HSE06 gives pyrochlore La2Ti2O7 (Fd-3m) a calculated energy gap of 4.5 eV. Experimentally, La2Ti2O7 (P21) has an optical gap of 4.0 eV.
r2SCAN predicts that Ta2ReFeAl2 (Cmcm) has a formation energy from the elements of -0.3 eV per atom.
r2SCAN+rVV10 predicts that WTeSe (P-6m2) has a shear modulus of 36 GPa and an E of 85 GPa.
r2SCAN gives La₃CBi (Pnma) a bulk elastic modulus of 55 GPa.
r2SCAN+rVV10 gives CuGe₆Te₇ (P1̄) a formation energy from the elements of 0.0 eV per atom.
r2SCAN predicts that orthorhombic strontium uranate has an optical dielectric constant calculated with r2SCAN of 4.30.
r2SCAN gives GeTa₄Mo₄Se₁₅ (Cm) a magnetic moment of 0.0 μB/atom.
r2SCAN+rVV10 gives MgZnGa₂Al₂Te₂Se₆ (C2) a formation energy from the elements of -0.8 eV per atom.